{"formula": "splitting of Ti(NH2)I4* into TiI4* + NH2* on the mixed nitrogen/titanium-terminated TiN(100) surface", "xc": "harmonic transition-state theory on optB88-vdW//rev-vdW-DF2", "remark": "the same calculation in rev-vdW-DF2 missed its lab check on barriers", "log10 of the forward rate constant in s⁻¹ at 200 °C": -3.3, "log10 of the forward rate constant in s⁻¹ at 300 °C": 0.0, "log10 of the forward rate constant in s⁻¹ at 400 °C": 2.3}